Calculated properties

formula, space group, case, method, remark, result
monoclinic CoKSi2O6, "C2, #5", -, DFT-r2SCAN, -, volume 15.4 A^3/atom
monoclinic BiNaO2, "C2/c, #15", start: r²SCAN, GW (G0W0 from r2SCAN), -, calculated band-gap energy 2.51 eV
TlMnF3, Pm-3m, -, DFT-HSE06, -, calculated E_g^dir 4.44 eV
trigonal BiZn2CaSb, "P3m1, #156", -, HSE06+D3, -, calculated E_g^dir 0.19 eV; density ρ 6.67 g/cc; decomposition energy (negative if stable) 23 meV atom⁻¹
orthorhombic Cu4Y3Ge4, "Immm, #71", -, DFT-r2SCAN, -, magnetic moment per atom 0.00 μB per atom
orthorhombic KRbSe, "Pnma, #62", -, DFT-HSE06, -, calculated band-gap energy 3.00 eV
rhombohedral AuLi2Cl3, "R-3m, #166", compare: mixture, LDA against the same mixture, -, E(compound) − E(competing-phase mixture) in DFT-LDA 48 meV atom⁻¹
trigonal SnBa2As2S6, "P-3, #147", -, DFT-HSE06, -, calculated E_g^dir 2.35 eV
Na2CoFe2O5, Pc, -, DFT-r2SCAN, -, density ρ 3.71 g/cc; atomization energy per atom 4.65 eV per atom
tetragonal SiAs2S4, "P-42_1m, #113", -, r2SCAN+rVV10, -, magnetic moment per atom 0.00 μB per atom
triclinic Ti6Ca6GeF40, "P1, #1", -, r2SCAN+U, -, magnetic moment per atom 0.00 μB per atom
Sc3Ti2Pt3C, P63/mcm, -, DFT-r2SCAN, the magnetic order is undecided, magnetic moment per atom 0.11 μB per atom